Simulation summary

| Compound | Space group | Case | Theory | Remark | Result |
|---|---|---|---|---|---|
| additional H atom in a-Ta75Si25 | - | one cell, most stable site, distances to neighboring Ta atoms 1.96, 1.96, 2.03 and 2.04 Å, without ZPE correction | PBEsol on rescaled r2SCAN geometries | the same calculation in r2SCAN missed its lab check on diffusion barriers; a learned potential made the glass | ΔE_sol per atom from H2(g) at the lowest-energy site -0.55 eV |
| gaseous SiF3Cl | - | name: chlorotrifluorosilane | G0W0@ωB97X-D3(BJ)//ωB97X-D3(BJ) | - | EB of occupied level 1 (numbered from the HOMO, degenerate levels grouped) 13.4 eV; EB of occupied level 2 (numbered from the HOMO, degenerate levels grouped) 15.4 eV; EB of occupied level 3 (numbered from the HOMO, degenerate levels grouped) 16.2 eV; EB of occupied level 4 (numbered from the HOMO, degenerate levels grouped) 16.8 eV; EB of occupied level 5 (numbered from the HOMO, degenerate levels grouped) 17.4 eV; EB of occupied level 6 (numbered from the HOMO, degenerate levels grouped) 18.2 eV |
| wurtzite GaN with Mg on 8.33% of the cation sites and Si on 8.33% of the cation sites | - | (0001) film at +2% biaxial strain, one quasi-random Ga40Mg4Si4N48 cell | r2SCAN+rVV10 | - | effective CN of N 3.8; d_mean(N), bond length 1.943 angstrom |
| gaseous Sn(OEt)4⁺ | - | doublet, rearranged, cation of: tetraethoxotin | ωB97X-D3(BJ) | - | shortest tin–oxygen distance 1.901 angstrom |
| bare tetragonal SrTiO3(001), TiO2-ended | - | ordered monolayer of the phosphonic acid C6H7O3P (R-PO(OH)2 → RPO3H* + H*, R = phenyl, H* on a surface anion) | optB88-vdW on rev-vdW-DF2 geometries | not checked against measurements; a small difference, which magnifies errors; at one density or more, not every molecule is bonded to the surface; at one density or more, protons moved, so the layer isn't quite the equation's product | ΔE per added molecule (3.30 → 4.95 molecules/nm², ΔE < 0 favorable) -1.7 eV |
| boron nitride | F-43m | mode I cleavage on (111), cleaved between atomic layers 1.56 Å apart, one surface B-terminated and the other N-terminated | PBEsol on rescaled r2SCAN geometries | not checked against measurements; the slab has begun to turn into another phase; may depend on the slab's thickness | sum of the unrelaxed surface energies of the two cleavage faces (γ1 + γ2) 13.53 J m⁻² |
| α-Al2O3 | R-3c | C on O's site next to Mg on Al's site, charge 0, spin 1/2, about C1 symmetry, nucleus: O with 3 Al at 1.82 to 2.06 Å and 1 Mg at 2.05 Å, 2.54 Å from the atom with the most spin | DD-PBE0 on HSE06 geometries | - | isotropic hyperfine interaction with the oxygen-17 nucleus -29.2 MHz; anisotropic ¹⁷O hyperfine coupling constant b (A∥ = a + 2b) -9.03 MHz; electric quadrupole interaction constant eQV_zz/h of O-17 2.41 MHz; local spin population from Voronoi analysis 0.054 electrons |
| polar orthorhombic ZrO2 (Pca2₁) with N on 3.12% of anion sites, charge-compensated by vacancies on 1.56% of O sites | - | Zr32O61N2 supercell of a (001) film at 0% biaxial strain, uniform switching path through Pbcm with oxygen crossing the cation planes | r2SCAN+rVV10 | - | mean anion displacement between the two polarization states, relative to the cations 0.712 angstrom; average effective charge carried by an anion during switching -2.01 e |
| interstitial F in the subsurface region of the N-terminated ε-TaN (10-11) surface | - | most favorable subsurface site in the 2.15–4.3 Å depth range for the most weakly adsorbed atom at a coverage of 4.8 F atoms per nm² (4 per supercell), the rest left on the surface | rev-vdW-DF2 | this method missed its lab check on pure metals | energy relative to the adsorbed state F* 3.29 eV |
| H interstitial in 4:1:1 (In:Ga:Zn) amorphous In-Ga-Zn oxide | - | 174-atom supercell, sample 3, EF at the CBM, referenced to ½H2 | HSE06 hybrid DFT | a learned potential made the glass; the activation energy is too high, to judge by measurements | formation energy of the most stable site plus percolation barrier for migration, charge +1 -0.08 eV |
| missing sulfur atom with 2 added hydrogen atoms near the monolayer-WS2/amorphous-HfO2 interface | - | distance to interface 1 = 1.5 Å, in 1L-WS2 | r2SCAN+rVV10 | one site in one model; the passivant doesn't stay bonded at the defect; its depth differs with its charge; this method missed its lab check | r(O-H) at charge +2 0.970 angstrom; oxygen–hydrogen harmonic stretching wavenumber, charge state +2 3705 cm⁻¹; anharmonically corrected O-H stretching frequency, q = +2 3535 cm⁻¹; harmonic O-D stretch wavenumber at charge state +2 2697 cm⁻¹; anharmonic O-D stretch wavenumber at charge state +2 2606 cm⁻¹ |
| O vacancy with extra F near the As-terminated GaAs(001)/Al2O3 interface | - | 1.8 Å from the upper As-terminated (001) face of GaAs, interface 1, into amorphous Al2O3 | TASK | one site in one model; includes a wider rearrangement of the stack; its depth differs with its charge; the same calculation in HSE06 missed its lab check | thermodynamic charge transition level ε(+1/-1) referenced to the GaAs valence band maximum 0.60 eV |
| amorphous Si3N4 with F and NH surface densities of 4.3 and 4.3 nm⁻², respectively | - | etch step (*N)2(*NH)SiF + HF(g) + H2O(g) → (*N)(*NH)SiF2 + *NH + H2O(g) (HF breaking the Si-N back bond (to *N), with H2O as the proton's relay), cleavage of the 1.80 Å bond of the Si initially coordinated by F at 1.59 Å and N at 1.69, 1.80 and 1.84 Å, cell area 1.16 nm² | r2SCAN+rVV10 | one patch of a glass that a learned potential made; one site of one small amorphous model; the surface is metastable, as it has a lower form | zero-point energy correction to the barrier relative to the adsorbed reactant -0.01 eV; ZPE correction to ETS (referenced to the separated reactants) 0.17 eV; ZPVE correction to ΔE_coads of the two molecules in the pre-reaction state 0.18 eV |
| fluorine-passivated β-Ga2O3(010) with 11.6 fluorine atoms per nm² | - | ligand transfer F* + AlCl(CH3)2 → CH3* + AlFCl(CH3), which hands CH3 to a top Ga atom (originally bonded to 3 F and 2 O; already with 2 CH3 in place of as many F; already 2.8 Å from its original site), in-plane supercell area: 1.37 nm2 | RPBE//r2SCAN+rVV10 | not checked against measurements; the surface is metastable, as it has a lower form | adsorption energy before reaction (negative if bound) -0.05 eV |
| monoclinic hafnium dioxide | - | carbon on the oxygen site next to an oxygen vacancy defect, 4-fold Hf-coordinated O site (mean distance 2.20 Å) and 3-fold Hf-coordinated O site (mean distance 2.08 Å), total magnetic moment 0 μB for q = +2 and 1 μB for q = +1, metastable configuration for q = +2 | DD-r2SCAN | one charge is never the lowest (negative U); a lower electronic state was found; the carrier changes its orbital on the way; one vibration describes it poorly; from an extrapolated curve; such barriers missed their lab check, and real ones can be far lower | classical electron capture barrier at charge +2 from the configuration coordinate diagram 0.04 eV |
| the gas-phase ligand exchange SiH2I2 + Ga(CH3)3 → SiHI2CH3 + GaH(CH3)2 | - | - | r2SCAN-D4//ωB97X-D3(BJ) | not checked against measurements | molar reaction enthalpy ΔrH at T = 298 K -24.3 kJ mol⁻¹ |